Simulation summary

clean monoclinic HfO2(001) surface, surface Hf atom (bonded to 4 O, and to 2 F of the adsorbate; 0.8 Å below the adsorbate-free surface's top heavy atom) beside reacted WF6 (split into F5OW (with O from the slab, on Hf) and F (on Hf)), coverage 0.95 per nm²
functional: PBEsol ΔSCF on r2SCAN+rVV10 geometries
remark: its lab check passed, but had no case like this; the surface is metastable, as it has a lower form; its calibration, in a metal, may not carry over; other products may be lower; less sure for a transition metal in a compound
Hf 4f7/2 XPS binding energy referred to the vacuum level of the surface before adsorption and calibrated to a single measured peak: 22.02 eV